Computed values

- V3ErO9(31-1) slab (space group #15): r2SCAN+U (remark: with the H2O split) adsorption energy of H2O on a metal or metalloid ion -3.13 eV, adsorption energy of CO on a metal or metalloid ion less that of H2O 1.63 eV